[ωB97M-V/SMD//B3LYP-D4 with 12 explicit outer waters] [TiO(NO₃)(OH)(H₂O)₃]⁰(aq), octahedral, singlet, ligand bound by 1 O; ligand, in any protonation state: nitrate: combined IAO charge of all outer-sphere H2O molecules = 0.19 e
[ωB97M-V/SMD//B3LYP-D4 with 12 explicit outer waters] aqueous [Fe(C₂H₃O₂)(OH)(H₂O)₄]⁺ ion, octahedral, sextet, ligand bound by 1 carboxyl O; ligand, in any protonation state: acetate: combined IAO charge of all outer-sphere H2O molecules = 0.40 e
[ωB97M-V/SMD//B3LYP-D4 with 12 explicit outer waters] [ZnF₂(H₂O)₄]⁰(aq), octahedral, singlet: combined IAO charge of all outer-sphere H2O molecules = -0.01 e
[ωB97M-V/SMD//B3LYP-D4 with 12 explicit outer waters] [BiF₃(H₂O)₄]⁰(aq), capped trigonal prismatic, singlet: combined IAO charge of all outer-sphere H2O molecules = 0.01 e
[ωB97M-V/SMD//B3LYP-D4 with 12 explicit outer waters] aqueous [Al(H₂P₂O₇)(H₂O)₅]⁺ ion, octahedral, singlet, ligand bound by 1 phosphoryl O, protonated at phosphoryl O ×2; ligand, in any protonation state: pyrophosphate: combined IAO charge of all outer-sphere H2O molecules = 0.63 e
[ωB97M-V/SMD//B3LYP-D4 with 12 explicit outer waters] [Mn(C₂H₆O₇P₂)(H₂O)₄]⁰(aq), octahedral, sextet, ligand bound by 2 phosphoryl O, protonated at alcohol O and phosphoryl O ×2; ligand, in any protonation state: 1-hydroxyethane-1,1-diphosphonate: combined IAO charge of all outer-sphere H2O molecules = 0.17 e
[ωB97M-V/SMD//B3LYP-D4 with 12 explicit outer waters] [SbF₂(OH)₂]⁻ in aqueous solution, seesaw, singlet: combined IAO charge of all outer-sphere H2O molecules = -0.30 e
[ωB97M-V/SMD//B3LYP-D4 with 12 explicit outer waters] In(HS)(H₂O)₅²⁺ (aq), octahedral, singlet; ligand, in any protonation state: sulfide: combined IAO charge of all outer-sphere H2O molecules = 0.66 e
[ωB97M-V/SMD//B3LYP-D4 with 12 explicit outer waters] InCl₆³⁻ ion in water solution, octahedral, singlet: combined IAO charge of all outer-sphere H2O molecules = -0.58 e
[ωB97M-V/SMD//B3LYP-D4 with 12 explicit outer waters] Co(C₂H₃N)(H₂O)₅²⁺ (aq), octahedral, quartet, ligand bound by 1 N; ligand, in any protonation state: acetonitrile: combined IAO charge of all outer-sphere H2O molecules = 0.46 e
[ωB97M-V/SMD//B3LYP-D4 with 12 explicit outer waters] [SnCl(H₂O)₅]³⁺ dissolved in water, octahedral, singlet: combined IAO charge of all outer-sphere H2O molecules = 1.08 e
[ωB97M-V/SMD//B3LYP-D4 with 12 explicit outer waters] CeF(OH)(H₂O)₆²⁺ (aq), square antiprismatic, singlet: combined IAO charge of all outer-sphere H2O molecules = 0.63 e
[ωB97M-V/SMD//B3LYP-D4 with 12 explicit outer waters] [CrOF₅]⁻ in aqueous solution, octahedral, singlet: combined IAO charge of all outer-sphere H2O molecules = -0.14 e
[ωB97M-V/SMD//B3LYP-D4 with 12 explicit outer waters] aqueous [Ru(NH₃)₅(OH)]⁺ ion, octahedral, singlet: combined IAO charge of all outer-sphere H2O molecules = -0.16 e
[ωB97M-V/SMD//B3LYP-D4 with 12 explicit outer waters] Fe(C₂H₇O₇P₂)(H₂O)₄²⁺ (aq), octahedral, sextet, ligand bound by 2 phosphoryl O, protonated at alcohol O and phosphoryl O ×3; ligand, in any protonation state: 1-hydroxyethane-1,1-diphosphonate: combined IAO charge of all outer-sphere H2O molecules = 0.93 e
[ωB97M-V/SMD//B3LYP-D4 with 12 explicit outer waters] [NbOF₃(H₂O)₂]⁰(aq), octahedral, singlet: combined IAO charge of all outer-sphere H2O molecules = 0.25 e
[ωB97M-V/SMD//B3LYP-D4 with 12 explicit outer waters] [VOCl(OH)(H₂O)₂]⁰(aq), trigonal bipyramidal, doublet: combined IAO charge of all outer-sphere H2O molecules = 0.18 e
[ωB97M-V/SMD//B3LYP-D4 with 12 explicit outer waters] aqueous [La(SO₄)(H₂O)₇]⁺ ion, capped square antiprismatic, singlet, ligand bound by 2 sulfuryl O; ligand, in any protonation state: sulfate: combined IAO charge of all outer-sphere H2O molecules = 0.26 e
[ωB97M-V/SMD//B3LYP-D4 with 12 explicit outer waters] aqueous [In(CH₂N₅)(CH₃N₅)(OH)(H₂O)₃]⁺ ion, octahedral, singlet, ligand bound by 2 ring N, protonated at ring N; ligand, in any protonation state: 5-aminotetrazolate: combined IAO charge of all outer-sphere H2O molecules = 0.22 e
[ωB97M-V/SMD//B3LYP-D4 with 12 explicit outer waters] aqueous [Fe(S₂O₃)(H₂O)₅]⁺ ion, octahedral, sextet, ligand bound by 1 S; ligand, in any protonation state: thiosulfate: combined IAO charge of all outer-sphere H2O molecules = 0.50 e
[ωB97M-V/SMD//B3LYP-D4 with 12 explicit outer waters] aqueous [Zn(C2H4NO2)(H2O)4]⁺, octahedral, singlet, ligand bound by 1 O on N and 1 carbonyl O, protonated at amide N; ligand, in any protonation state: acetohydroxamate: combined IAO charge of all outer-sphere H2O molecules = 0.17 e
[ωB97M-V/SMD//B3LYP-D4 with 12 explicit outer waters] aqueous [Ga(C3H10N2)(H2O)4]³⁺, octahedral, singlet, ligand bound by 2 amine N; ligand, in any protonation state: 1,3-diaminopropane: combined IAO charge of all outer-sphere H2O molecules = 0.70 e
[ωB97M-V/SMD//B3LYP-D4 with 12 explicit outer waters] [Ru(HO₂)₂(OH)(H₂O)₃]⁰(aq), octahedral, doublet, ligand bound by 2 O, protonated at O ×2; ligand, in any protonation state: peroxide: combined IAO charge of all outer-sphere H2O molecules = 0.01 e
[ωB97M-V/SMD//B3LYP-D4 with 12 explicit outer waters] aqueous [Cu(C₂H₂N₃)(H₂O)₄]⁺ ion, square pyramidal, doublet, ligand bound by 1 ring N; ligand, in any protonation state: 1,2,3-triazole: combined IAO charge of all outer-sphere H2O molecules = 0.34 e
[ωB97M-V/SMD//B3LYP-D4 with 12 explicit outer waters] [SbCl₆]⁻ in aqueous solution, octahedral, singlet: combined IAO charge of all outer-sphere H2O molecules = -0.12 e
[ωB97M-V/SMD//B3LYP-D4 with 12 explicit outer waters] Cr(HO₂)(H₂O)₅²⁺ (aq), octahedral, quartet, ligand bound by 1 O, protonated at O; ligand, in any protonation state: peroxide: combined IAO charge of all outer-sphere H2O molecules = 0.78 e
[ωB97M-V/SMD//B3LYP-D4 with 12 explicit outer waters] [PtCl₄(H₂O)₂]⁰(aq), octahedral, singlet: combined IAO charge of all outer-sphere H2O molecules = 0.34 e
[ωB97M-V/SMD//B3LYP-D4 with 12 explicit outer waters] [Ti(C₆H₆NO₆)(OH)(H₂O)]⁰(aq), octahedral, singlet, ligand bound by 1 amine N and 3 carboxyl O; ligand, in any protonation state: nitrilotriacetate: combined IAO charge of all outer-sphere H2O molecules = 0.10 e
[ωB97M-V/SMD//B3LYP-D4 with 12 explicit outer waters] aqueous [Ta(C2H3O2)2(OH)3], pentagonal bipyramidal, singlet, ligand bound by 4 carboxyl O; ligand, in any protonation state: acetate: combined IAO charge of all outer-sphere H2O molecules = -0.02 e
[ωB97M-V/SMD//B3LYP-D4 with 12 explicit outer waters] aqueous [Zn(H3SiO4)(OH)(H2O)4], octahedral, singlet, ligand bound by 1 O, protonated at O ×3; ligand, in any protonation state: silicate: combined IAO charge of all outer-sphere H2O molecules = 0.02 e
[ωB97M-V/SMD//B3LYP-D4 with 12 explicit outer waters] aqueous [Cu(C2F3O2)(H2O)5]⁺, octahedral, doublet, ligand bound by 1 carboxyl O; ligand, in any protonation state: trifluoroacetate: combined IAO charge of all outer-sphere H2O molecules = 0.38 e
[ωB97M-V/SMD//B3LYP-D4 with 12 explicit outer waters] In(C₂H₃O₂)(H₂O)₅²⁺ (aq), capped trigonal prismatic, singlet, ligand bound by 2 carboxyl O; ligand, in any protonation state: acetate: combined IAO charge of all outer-sphere H2O molecules = 0.73 e